Simulation summary

[r2SCAN] orthorhombic rubidium tetrafluoroaluminate (RbAlF4) (Pmmn): net magnetization = 0.00 μB/atom
[r2SCAN] Zr3Al2N (P4132): bulk modulus = 149 GPa
[the study of a defect (r²SCAN+rVV10, against HSE06's band edges, with one trapped carrier's self-interaction removed)] rhombohedral AlCdAsSe (R3m), thallium substitutional on cadmium: ΔEf of the defect at midgap under optimal growth conditions for its formation = 0.89 eV
[r2SCAN] Mg8PdAl15O32 (R-3m): crystal density = 3.77 g/cm^3, energy relative to the most stable decomposition products = 16 meV per atom, cohesive energy (E_coh) = 6.02 eV per atom
[r2SCAN] cubic Zr3NaN4 (Pm-3m): E_form = -1.57 eV per atom
[r2SCAN] MgIr2P2 (P3221): net magnetization = 0.00 μB/atom
[r²SCAN+rVV10] rhombohedral SnInBr3 (R3c): crystal density = 4.65 g/cm^3, energy relative to the most stable decomposition products = 49 meV per atom, cohesive energy (E_coh) = 2.87 eV per atom
[r2SCAN] monoclinic AgAsO3 (C2/c): shear modulus G = 11 GPa, Young's modulus E = 31 GPa
[the study of a molecule's splitting in DFT (r²SCAN, on a path from the gas that only a learned potential relaxed)] LaMg3Ag2 (P6/mmm), (10-10) surface (remark: on the LaMg side of (10−10)): r²SCAN barrier height Eb for dissociative chemisorption of gaseous H2 = 0 eV
[r²SCAN+rVV10] monoclinic Ga2Cd3Te6(11-1) surface (C2): surface formation energy = 0.46 J/m^2
[r²SCAN, against HSE06's band edges] monoclinic Ga2Ag2Se3S (C2), nickel substitutional on gallium: acceptor ionisation energy (EA − EV) = 0.84 eV, depth ΔE of the deepest defect level from the closer of Ec and Ev = 0.81 eV, peak emission energy Eem of the defect = 0.65 eV, classical capture barrier = 0.58 eV
[r2SCAN] tetragonal Hf5BN4(110) surface (I4/m): vacuum work function = 2.34 eV
[HSEsol] AgPb7Al16Te32 (I422): E_form = -0.49 eV per atom
[r2SCAN] Sn7Ge16MoO48 (P1) (remark: the magnetic order is undecided): maximum local magnetic moment = 0.99 Bohr magnetons, spontaneous magnetization = 0.02 T, ferromagnetic stabilization energy relative to the lowest competing magnetic order = 0.0 meV per magnetic atom
[r2SCAN] full-Heusler BiAuSr2(111) surface: surface formation energy = 0.49 J/m^2
[r²SCANh] trigonal Sc18BiY8N27 (P-3m1): computed E_gap = 1.07 eV